Simulation summary

| Formula | Space group | Case | Method | Remark | Result | expt. |
|---|---|---|---|---|---|---|
| hafnium zirconium tungsten carbide (Hf₂Zr₂WC₅) | R-3m, #166 | - | GGA-PBE | - | density of states within about 0.4 eV of the Fermi energy 0.234 states/eV per atom | - |
| ordered Ga₀.₅Al₀.₅N | Cm, #8 | - | GGA-PBEsol | - | shortest interatomic distance d_min 1.888 Å | - |
| Ta2F | Fmmm | - | r2SCAN meta-GGA | - | unit-cell edge length a 3.373 Å; lattice constant b 4.312 Å; lattice constant c 13.17 Å | - |
| 4H-SiC | P6₃mc, #186 | (10-10) surface, 5.3-Å-thick slab passivated with hydrogen | HSE06@PBE | - | calculated VBM–CBM gap 4.21 eV | bulk SiC (4H, P63mc): band gap = 3.23 eV (approximate) |
| Bi7Sb | R-3m | far pair | r2SCAN meta-GGA | doubtful: the cell, or its vacuum, may be too small for this result | binding energy E_b of the defect pair (negative for attraction) -0.005 eV | - |
| Mo2SSe3 | Cm | sheet, 3 layers | PET-MAD-S 1.6+D3(BJ) (machine-learned potential) | - | cleavage energy 0.50 J/m² | - |
| NbZr₂C₂N | P-3m1, #164 | Ta atom occupying a Nb lattice site, substitution level 1/4 | r²SCAN+SOC | - | density of states within about 0.4 eV of the Fermi energy 0.252 states/eV per atom | - |
| vacancy-ordered double perovskite Rb2SnBr6 | Fm-3m | (111) surface, 12.7 Å film | GGA-PBE | - | surface energy γ 0.05 J/m² | - |
| Ti6CN5 | C2/m | (010) surface, 13.6 Å film | optB88-vdW | doubtful: it includes the strain energy of another functional's geometry | surface energy γ 3.03 J/m² | - |
| SnCuAgNi₄Sb | I-4m2, #119 | - | BLYP | doubtful: it includes the strain energy of another functional's geometry | ΔE_f 0.16 eV per atom | - |
| Au-Al compound AuAl | P2₁/m, #11 | (100) surface, 6.4 Å thick | GGA-PBE | doubtful | density of states within about 0.2 eV of the Fermi energy 0.378 states/eV per atom | - |
| Cd3Hg2Te5 | I-4m2 | (100) surface, 6.9 Å film | GGA-PBEsol | - | ionisation energy 5.05 eV | - |
| TaSi₃C₄ | P3m1, #156 | Ga atom occupying a Si lattice site (site 2 of 3), substitution level 1/12 | GGA-PBE | doubtful | density of states within about 0.4 eV of the Fermi energy 0.235 states/eV per atom | - |
| SnHfS₂Se₂ | P2/m, #10 | - | PBE+D3(BJ) | - | compression modulus 35 GPa | - |
| fcc Ni | - | (001) surface, 7.0 Å thick | GGA-PBE | - | density of states within about 0.2 eV of the Fermi energy 1.849 states/eV per atom; DOS spin polarization near E_F -82.14 %; largest atomic spin magnetic moment 0.712 μ_B | - |
| antifluorite Mg₂Ge | - | (111) surface, 7.3 Å thick | GGA-PBEsol | - | ionisation energy 3.41 eV | - |
| Co2RhAl3 | P-3m1 | - | r2SCAN meta-GGA | - | V/N 12.0 Å3/atom | - |
| Li6VCl8 | Fm-3m | - | DFT-LDA | - | magnetic moment per atom 0.20 μB per atom | - |
| NiCoSbI | P3m1, #156 | (11-20) surface, 7.8 Å thick | PET-OMat-S (machine-learned potential) | - | surface energy γ 0.47 J/m² | - |
| hcp Ru | - | (0001) surface, 8.5 Å thick | GGA-PBEsol | - | density of states within about 0.2 eV of the Fermi energy 1.204 states/eV per atom | - |
| barium strontium zinc arsenide (BaSrZnAs₂) | P3m1, #156 | (11-20) surface, 6.6 Å thick | DFT-LDA | - | ionisation energy 3.61 eV | - |
| hR3-CaSi₂ | - | (10-11) surface, 9.7 Å thick | DFT-LDA | - | density of states within about 0.2 eV of the Fermi energy 0.529 states/eV per atom | - |
| GeSi₅C₆ | P3m1, #156 | neutral interstitial H, 48-site supercell | GGA-PBE | - | max. displacement of host atoms 0.616 Å | - |
| fluorite-type CoSi₂ | Fm-3m, #225 | (111) surface, 18.4 Å thick | r2SCAN meta-GGA | - | WF 5.26 eV | CoSi2 (Fm-3m): work function = 4.62 eV (polycrystal) |